Simulation summary

* Cu in Fm-3m, No. 225, suspended (111)-oriented film, 4.95 nm in thickness,, 24 atomic layers, 300 K, current along [10-1]: RPBE on rescaled r²SCAN geometries (remark: not checked against measurements) width-normalised Sharvin conductance GSh/W 72.3 G₀/nm, specific ballistic conductance Gb/A 1.10 ×10¹⁵ S/m², (G_bal/A)/(G_bal/A)_bulk 0.984, bulk-normalized conductivity (CRTA, same τ as bulk) 0.933
* NbP in I41md, No. 109, suspended (100)-oriented film, 1.17 nm in thickness,, 7 atomic layers, 300 K, current along [001]: PBEsol on rescaled r²SCAN geometries (remark: not checked against measurements; functionals differ widely on its moments; very sensitive to the Fermi level) width-normalised Sharvin conductance GSh/W 1.49 G₀/nm, specific ballistic conductance Gb/A 0.0992 ×10¹⁵ S/m², (G_bal/A)/(G_bal/A)_bulk 3.70, bulk-normalized conductivity (CRTA, same τ as bulk) 1.69
* W in Im-3m, No. 229, suspended (110)-oriented film, 1.12 nm in thickness,, 5 atomic layers, 300 K, current along [001]: RPBE on rescaled r²SCAN geometries (remark: not checked against measurements) ballistic electrical conductance per unit width with a rigid -0.2 eV shift of the Fermi level 15.6 G₀/nm, ballistic electrical conductance per unit width with a rigid -0.1 eV shift of the Fermi level 15.7 G₀/nm, ballistic electrical conductance per unit width with a rigid +0.1 eV shift of the Fermi level 19.1 G₀/nm, ballistic electrical conductance per unit width with a rigid +0.2 eV shift of the Fermi level 20.2 G₀/nm
* Ir in Fm-3m, No. 225, suspended (100)-oriented film, 0.19 nm in thickness,, 1 atomic layer, 300 K, current along [011]: r²SCAN (remark: not checked against measurements; the relaxation wasn't fully converged; magnetic here, unlike the bulk, perhaps spuriously; functionals differ widely on its moments) width-normalised Sharvin conductance GSh/W 6.58 G₀/nm, specific ballistic conductance Gb/A 2.65 ×10¹⁵ S/m², (G_bal/A)/(G_bal/A)_bulk 1.32, bulk-normalized conductivity (CRTA, same τ as bulk) 1.60, majority-spin fraction of the ballistic conductance 35 %